Relaxed structures from a DFT study of vanadium (V, which isn't a vacancy) on Al's site in Al4Sb3As (P-43m)

They can include metastable forms and reference structures, such as a clean host or a free molecule. Learned potentials proposed many of the starting structures, and made any amorphous part.

A periodic cell (Al23As6Sb18V, charge +1, net moment 1 μB), relaxed in DD-RSH-CAM with forces of up to 0.17 eV/Å left:
48
Lattice="-6.0351 -6.0351 6.0351 -6.0351 6.0351 6.0351 -6.0351 0 -12.0703" pbc="T T T"
Sb -9.042 0.004 -9.054
Al -10.621 -1.407 -7.465
Al -7.489 1.461 -7.476
Sb -9.036 -3.011 -6.021
As -12.071 0.025 -6.025
As -6.032 0.011 -6.049
Sb -9.043 3.021 -6.028
V -10.678 -4.645 -4.631
Al -13.497 -1.422 -4.57
Al -7.463 -1.4 -4.576
Al -10.617 1.469 -4.584
Al -4.606 1.461 -4.592
Sb -12.05 -3.01 -2.98
Sb -6.039 -3.019 -3.021
Sb -15.086 -0.006 -2.996
Sb -9.048 0.025 -3.008
Sb -3.035 0.005 -3.039
Sb -12.073 3.016 -3.014
Al -4.589 -1.432 -1.455
Al -10.62 4.604 -1.453
Al -10.617 -1.399 -1.425
Al -13.498 1.453 -1.435
Al -7.482 1.473 -1.442
Sb -9.042 -3.02 0.008
As -12.07 0.014 0.027
As -6.033 0.01 -0.014
Sb -9.059 3.027 0.001
Al -4.587 1.443 1.437
Al -7.493 4.594 1.442
Al -13.523 -1.429 1.459
Al -7.461 -1.416 1.459
Al -10.609 1.463 1.456
Sb -12.064 -3.007 3.028
Sb -6.029 -3.024 3.036
Sb -15.063 0.023 3.049
Sb -9.05 0.007 3.026
Sb -6.041 3.003 2.991
Al -7.506 -4.605 4.568
Al -10.612 -1.434 4.607
Al -13.489 1.45 4.611
Al -7.475 1.464 4.591
Al -4.591 4.554 4.57
Sb -9.027 -3.022 6.049
Sb -9.087 2.99 6.03
As -6.095 5.965 5.978
As -12.065 -0.003 6.055
Al -10.621 1.436 7.504
Al -7.515 4.56 7.475

A periodic cell (Al23As6Sb18V, net moment 2 μB), relaxed in DD-RSH-CAM:
48
Lattice="-6.0351 -6.0351 6.0351 -6.0351 6.0351 6.0351 -6.0351 0 -12.0703" pbc="T T T"
Sb -9.049 0.001 -9.054
Al -10.613 -1.446 -7.474
Al -7.48 1.462 -7.488
Sb -9.027 -2.993 -6.017
As -12.067 0.004 -6.032
As -6.029 0.016 -6.043
Sb -9.049 3.02 -6.034
V -10.66 -4.639 -4.637
Al -13.507 -1.446 -4.576
Al -7.464 -1.426 -4.581
Al -10.616 1.453 -4.585
Al -4.586 1.46 -4.594
Sb -12.043 -2.997 -3.002
Sb -6.031 -3.011 -3.015
Sb -15.084 0 -3.008
Sb -9.045 0.009 -3.014
Sb -3.032 -0.005 -3.036
Sb -12.068 3.019 -3.02
Al -10.621 4.592 -1.451
Al -4.584 -1.45 -1.448
Al -10.607 -1.43 -1.43
Al -13.514 1.46 -1.445
Al -7.479 1.46 -1.448
Sb -9.041 -3.009 0.007
As -12.066 0.012 0.008
As -6.034 0 -0.005
Sb -9.056 3.02 -0.002
Al -4.58 1.442 1.439
Al -7.487 4.583 1.444
Al -13.515 -1.443 1.45
Al -7.473 -1.447 1.457
Al -10.616 1.455 1.456
Sb -12.065 -3.011 3.017
Sb -6.031 -3.016 3.028
Sb -15.063 0.015 3.041
Sb -9.047 0.001 3.021
Sb -6.04 3 2.997
Al -7.508 -4.591 4.563
Al -10.613 -1.45 4.591
Al -13.497 1.46 4.607
Al -7.48 1.45 4.589
Al -4.59 4.556 4.562
Sb -9.043 -3.014 6.04
As -12.064 -0.006 6.045
Sb -9.07 2.999 6.035
As -6.095 5.972 5.975
Al -10.625 1.442 7.497
Al -7.51 4.557 7.481

A periodic cell (Al23As6Sb18V, charge -1, net moment 3 μB), relaxed in DD-RSH-CAM with forces of up to 0.12 eV/Å left:
48
Lattice="-6.0351 -6.0351 6.0351 -6.0351 6.0351 6.0351 -6.0351 0 -12.0703" pbc="T T T"
Sb -9.038 0.018 -9.055
Al -7.46 1.518 -7.509
Al -10.56 -1.448 -7.448
As -6.024 0.036 -6.066
Sb -9.018 -2.977 -5.963
As -12.059 -0.005 -6.023
Sb -9.046 3.035 -6.02
V -10.744 -4.744 -4.741
Al -7.45 -1.404 -4.601
Al -10.61 1.459 -4.582
Al -4.59 1.471 -4.621
Al -13.483 -1.451 -4.525
Sb -3.054 -0.002 -3.064
Sb -11.986 -2.991 -3.004
Sb -6.039 -3.002 -3.01
Sb -15.074 0.013 -2.982
Sb -9.038 0.011 -3.01
Sb -12.053 3.031 -3.018
Al -4.579 -1.456 -1.453
Al -10.581 4.62 -1.467
Al -10.625 -1.415 -1.425
Al -13.519 1.513 -1.413
Al -7.477 1.465 -1.449
Sb -9.029 -2.99 0.004
As -12.074 0.027 0.024
As -6.031 -0.006 -0.011
Sb -9.065 3.012 0.002
Al -4.569 1.43 1.422
Al -7.491 4.571 1.445
Al -13.528 -1.414 1.494
Al -7.464 -1.448 1.468
Al -10.623 1.459 1.47
Sb -12.054 -3.012 3.017
Sb -6.015 -3.004 3.049
Sb -9.045 0.002 3.03
Sb -6.038 2.971 2.977
Sb -15.052 0.063 3.054
Al -7.535 -4.596 4.536
Al -4.6 4.532 4.541
Al -10.608 -1.454 4.602
Al -13.491 1.448 4.617
Al -7.471 1.442 4.602
As -6.223 5.857 5.86
Sb -9.095 2.969 6.039
Sb -9.025 -3.005 6.053
As -12.06 -0.012 6.062
Al -10.632 1.425 7.522
Al -7.538 4.529 7.478

A periodic cell (Al23As6Sb18V, charge +2), relaxed in DD-RSH-CAM:
48
Lattice="-6.0351 -6.0351 6.0351 -6.0351 6.0351 6.0351 -6.0351 0 -12.0703" pbc="T T T"
Sb -9.06 -0.035 -9.024
Al -7.481 1.399 -7.479
Sb -9.032 3.015 -6.056
As -6.039 0.004 -6.019
Sb -9.087 -3.057 -5.939
V -10.668 -4.651 -4.648
Al -10.619 1.458 -4.586
Al -4.606 1.47 -4.559
Al -7.455 -1.425 -4.522
Sb -11.953 -3.063 -3.063
Sb -15.06 -0.035 -3.027
Sb -9.046 0.031 -3.017
Sb -3.034 -0.001 -3.019
Sb -12.095 3.016 -3.003
Al -10.54 -1.425 -1.415
Al -4.59 -1.437 -1.44
Al -13.511 1.397 -1.448
Al -7.47 1.467 -1.44
Al -10.677 4.596 -1.449
Sb -9.047 -3.031 0.03
As -12.043 0 -0.009
As -6.04 0.003 0
Sb -9.04 3.063 -0.032
Al -13.508 -1.438 1.397
Al -10.585 1.465 1.427
Al -7.487 4.61 1.447
Al -7.47 -1.442 1.453
Al -4.603 1.435 1.469
Sb -12.092 -2.973 3.029
Sb -6.035 -3.043 3.006
Sb -9.044 0.004 3.009
Sb -15.118 0.1 2.988
Sb -12.034 3.011 3.009
Sb -6.055 3.023 3.006
Al -7.514 -4.567 4.566
Al -4.662 -1.46 4.6
Al -10.606 -1.437 4.589
Al -13.464 1.508 4.629
Al -7.495 1.463 4.576
Al -4.565 4.556 4.558
Sb -9.068 -3.036 6.045
As -12.064 -0.004 6.034
As -6.039 0.026 6.036
Sb -9.064 3.017 6.025
As -6.044 6.016 6.021
Al -7.464 -1.464 7.423
Al -10.603 1.438 7.476
Al -7.517 4.556 7.501

A periodic cell (Al23As6Sb18V, charge +2), relaxed in DD-RSH-CAM with forces of up to 0.11 eV/Å left:
48
Lattice="-6.0351 -6.0351 6.0351 -6.0351 6.0351 6.0351 -6.0351 0 -12.0703" pbc="T T T"
Al -10.631 -1.414 -7.47
Al -7.476 1.458 -7.486
Sb -9.051 -3.003 -6.016
As -12.069 0.013 -6.027
As -6.033 0.021 -6.048
Sb -9.052 3.016 -6.035
V -10.669 -4.659 -4.642
Al -13.492 -1.429 -4.58
Al -7.443 -1.41 -4.595
Al -10.637 1.46 -4.591
Al -4.6 1.457 -4.595
Sb -12.03 -3.01 -3.007
Sb -15.08 0.001 -2.993
Sb -9.057 0.006 -3.029
Sb -3.04 -0.005 -3.043
Sb -12.076 3.013 -3.01
Al -4.589 -1.441 -1.452
Al -10.618 -1.418 -1.421
Al -7.457 1.448 -1.449
Al -13.494 1.453 -1.429
Al -10.635 4.615 -1.445
Sb -9.04 -3.028 0.009
As -12.061 0.007 0.011
As -6.027 -0.01 -0.016
Sb -9.049 3.001 -0.01
Al -7.453 -1.428 1.449
Al -10.617 1.448 1.447
Al -4.594 1.437 1.424
Al -7.474 4.606 1.438
Al -13.501 -1.418 1.451
Sb -12.061 -3.011 3.018
Sb -6.03 -3.028 3.033
Sb -9.049 -0.007 3.021
Sb -3.02 0.004 3.007
Sb -12.068 3.006 3.009
Sb -6.039 2.985 2.996
Sb -15.06 0.024 3.058
Al -7.503 -4.607 4.567
Al -10.622 -1.433 4.605
Al -13.47 1.445 4.621
Al -7.474 1.446 4.594
Al -4.612 4.579 4.568
Sb -9.039 -3.025 6.039
Sb -9.081 2.985 6.032
As -6.108 5.97 5.974
As -12.054 0 6.056
Al -10.624 1.438 7.503
Al -7.505 4.568 7.476

A periodic cell (Al23As6Sb18V, charge -2, net moment 4 μB), relaxed in DD-RSH-CAM with forces of up to 0.13 eV/Å left:
48
Lattice="-6.0351 -6.0351 6.0351 -6.0351 6.0351 6.0351 -6.0351 0 -12.0703" pbc="T T T"
Sb -9.035 0.014 -9.066
Al -10.561 -1.454 -7.454
Al -7.468 1.509 -7.507
As -6.021 0.036 -6.068
Sb -8.998 -2.961 -5.968
As -12.059 -0.009 -6.025
Sb -9.048 3.039 -6.016
V -10.748 -4.697 -4.747
Al -7.441 -1.386 -4.592
Al -10.621 1.462 -4.588
Al -4.586 1.457 -4.608
Al -13.486 -1.457 -4.528
Sb -3.044 -0.013 -3.054
Sb -11.994 -2.978 -2.983
Sb -6.036 -3.01 -3.014
Sb -15.088 0.009 -2.987
Sb -9.045 0.016 -3.016
Sb -12.051 3.036 -3.012
Al -4.587 -1.465 -1.454
Al -10.578 4.636 -1.47
Al -10.618 -1.4 -1.414
Al -13.525 1.502 -1.421
Al -7.477 1.454 -1.447
Sb -9.035 -2.998 0.013
As -12.08 0.026 0.023
As -6.031 -0.006 -0.007
Sb -9.068 3.007 -0.001
Al -4.573 1.441 1.418
Al -7.492 4.556 1.439
Al -7.466 -1.455 1.465
Al -13.534 -1.402 1.498
Al -10.618 1.444 1.471
Sb -12.058 -3.015 3.018
Sb -6.014 -3.011 3.046
Sb -9.04 -0.004 3.035
Sb -15.063 0.079 3.042
Sb -6.039 2.967 2.977
Al -7.523 -4.593 4.541
Al -10.611 -1.467 4.6
Al -13.49 1.44 4.621
Al -7.468 1.452 4.606
Al -4.608 4.528 4.553
As -6.207 5.866 5.874
Sb -9.021 -3.014 6.048
Sb -9.094 2.968 6.032
As -12.058 -0.018 6.061
Al -10.636 1.438 7.51
Al -7.524 4.521 7.47
